DFT results

HSE06 gives nickel-site palladium in orthorhombic Ni2 Sc5 Sn1 [Fmmm] (substitution level 1/8) a substitution energy of -1.2 eV.
r2SCAN gives gallium-site silicon (next to 2 Ga, 3 Hf and 4 Zr) in monoclinic Ga2 Hf1 Zr1 [Cc] (substitution level 1/16) a density of states N(E) averaged over approximately E_F ± 0.4 eV of 0.507 states/eV per atom.
r2SCAN gives oxygen-site silicon (next to 2 Mo and 2 Ni) in hexagonal Mo3 Ni2 O8 [P6₃mc] (substitution level 1/16) (remark: doubtful) an average bond length at the dopant site (4 nearest neighbors) of 1.803 angstrom and a relative change in volume per atom of 1.629 %.
PBEsol predicts that orthorhombic Mo5 Nb1 W6 [Immm] has a density of states N(E) averaged over approximately E_F ± 0.4 eV of 0.497 states/eV per atom, a shear modulus (VRH average) of 138.7 GPa, a polycrystalline Young's modulus (Hill) of 359.6 GPa, a ν_VRH of 0.296, a longitudinal sound velocity v_l (polycrystalline) of 5.686 km s⁻¹ and a S-wave velocity of the polycrystalline material of 3.061 km s⁻¹.
r2SCAN predicts that the (001) surface of Ti2TaCo3 [Imma] (17.6 Å film) has a mean distance to the closest neighbouring atom of 2.489 angstrom, a slab thickness between the outermost nuclei of 16.13 angstrom and a minimum atomic pair distance r_min of 2.358 angstrom.
HSEsol predicts that the cubic Rh1 Sb1 Th1 (110) surface [F4̄3m] (4.7 Å thin film) has a calculated bandgap energy of 0.9 eV.
HSE06 predicts that antimony-site arsenic in rhombohedral Ag3 Sb1 Se3 [R3̄] (substitution level 1/4) has an a of 7.511 angstrom, a c-axis lattice parameter of 21.11 angstrom, an average bond length at the dopant site (6 nearest neighbors) of 2.838 angstrom and a relative change in volume per atom of -0.012 %.
r²SCAN+SOC gives the rhombohedral Bi1 In1 Te2 (112̄0) surface [R3m] (11.0 Å thin film) an ionisation energy of 4.5 eV.
GAM predicts that the (10-10) surface of Ni2AuCuSn4 [P-3m1] (3.5 Å film) has a work function φ of 4.2 eV.
r²SCAN+SOC predicts that neutral hafnium on the vanadium site in tetragonal Ge2 Hf1 Ta1 V2 [P4mm] (supercell size: 24 atoms) has a density of states N(E) averaged over approximately E_F ± 0.4 eV of 0.422 states/eV per atom.
r²SCAN+rVV10 predicts that the neutral rubidium vacancy (site 3 of 3) in rhombohedral Bi1 F6 Rb3 [R3] (relative to the pure elements, supercell of 30 atoms) has a formation energy E_f of 4.9 eV.
r2SCAN predicts that monoclinic Al1 As4 Ga1 In1 Sc1 [Pm] has a ΔE_f of -0.6 eV per atom.